DFT results

## (010)-oriented NiIrSi2 surface (space group Pmc2_1, No. 26), 17.9 Å slab
PBE results
surface energy per unit area: 2.59 J/m^2

## WS2 (space group P63/mmc), sheet, 3 layers
PBEsol results
calculated E_gap: 1.11 eV
experiment: WS2 (P63/mmc): optical gap = 2.1 eV (monolayer)

## (010)-oriented AlB3N2P2 surface (space group Cm, No. 8), 6.1 Å slab
PBEsol results
electron affinity: 4.00 eV

## Co4AlLiSe8 (space group F-43m, No. 216), neutral Li antisite on the Co site, 28-atom simulation cell
PBEsol results
average outward displacement of the defect's nearest neighbors: 0.174 Å
largest host-atom relaxation distance: 0.337 Å

## ordered PtGe0.5Si0.5 (space group Pmma, No. 51)
PET-MAD-S 1.6 (machine-learned potential) results
arithmetic mean of the Voigt and Reuss shear moduli: 40.19 GPa
VRH-averaged elastic modulus E: 111.0 GPa

## (11-20)-oriented InAg3 surface (space group P-6m2, No. 187), 4.6 Å slab
r2SCAN+SOC results
WF: 4.39 eV

## N-melilite (Y2Si3N4O3), (100) surface plane, 3.8 Å slab
PBEsol results
avg. NN distance r_NN: 1.779 Å
slab thickness between the outermost nuclei: 2.252 Å
closest atom–atom distance: 1.639 Å

## CaZrS3 (space group R32)
WC results
heat of formation: -1.77 eV per atom